DFT results

crystal & space group & system & functional & remark & V/N [A^3/atom] \\
\hline
magnesium lead tin sulfide (MgPbSn$_{4}$S$_{6}$) & P2/m & - & GGA-PBEsol & - & 23.2 \\
ordered Cs$_{0.25}$Rb$_{0.75}$I$_{2}$ & Cm & - & optPBE-vdW & - & 53.4 \\
ordered Mg$_{0.75}$Zn$_{0.25}$ZrBi & I4mm & - & r²SCAN & - & 24.1 \\
Mg$_{3}$GeC$_{2}$N$_{6}$ & C2/m & - & DFT-LDA & - & 11.2 \\
Ir2Ni & P-3m1 & -1% uniaxial strain along [11-20] & r2SCAN+rVV10 & - & 13.0 \\
Li$_{3}$H$_{2}$F & P$\bar{3}$m1 & - & GGA-PBEsol & - & 8.0 \\
Pb$_{3}$S$_{2}$BrCl & Cm & - & DFT-LDA & - & 28.9 \\
francium scandium fluoride (Fr$_{3}$ScF$_{6}$) & I4/m & - & PET-MAD-S 1.6 (machine-learned potential) & - & 24.2 \\
ordered LiIn$_{0.5}$Al$_{0.5}$SSe & P1 & - & GGA-PBEsol & - & 22.6 \\
lanthanum chromium silicide (LaCrSi$_{2}$) & Cmcm & - & HSE12s & not the ground state; doubtful & 20.7 \\
IrNiGeSi & Pmc2$_{1}$ & - & r²SCAN & - & 13.8 \\
ordered GaP$_{0.5}$As$_{0.375}$Sb$_{0.125}$ & P3m1 & - & r2SCAN-L & - & 22.2 \\
PbBiVO5 & P-1 & at 5 GPa & CHGNet 0.3.0 (machine-learned potential) & - & 14.9 \\
ordered InP$_{0.5}$As$_{0.25}$Sb$_{0.25}$ & P3m1 & -2% equibiaxial strain in (0001) & GGA-PBEsol & - & 27.5 \\
NbMoS$_{3}$Se & P3m1 & uniaxially strained by +0.75% along [11$\bar{2}$0] & GFN1-xTB (tight binding) & doubtful: it relaxed to a cell whose proportions differ from the given one's by over 8% & 17.4 \\
MgLuCu$_{2}$ intermetallic & Fm$\bar{3}$m & - & SevenNet-l3i5 (machine-learned potential) & - & 17.2 \\
Al$_{4}$BiAsSb$_{2}$ & R3m & - & r2SCAN+D3(BJ) & - & 28.1 \\
strontium cadmium sulfide (Sr$_{4}$CdS$_{5}$) & I4/mmm & - & SevenNet-l3i5+D3(BJ) (machine-learned potential) & - & 25.6 \\
RuN2 & Pnnm & - & GGA-PBEsol & - & 8.8 \\
barium lead oxide (BaPb$_{2}$O$_{3}$) & C2/c & - & MACE-MPA-0 (machine-learned potential) & - & 23.2 \\
indium gallium nitride (In$_{5}$Ga$_{2}$N$_{7}$) & I$\bar{4}$m2 & - & r²SCAN & - & 14.3 \\
Hf$_{2}$TaCN$_{2}$ & I4/mmm & - & GGA-PBEsol & - & 11.3 \\
Pb$_{2}$ZnSe$_{2}$Te & P$\bar{3}$m1 & - & DFT-LDA & - & 25.6 \\
Sr$_{2}$Zn$_{2}$O$_{2}$SeTe & P3m1 & - & PET-OMat-S (machine-learned potential) & - & 22.7 \\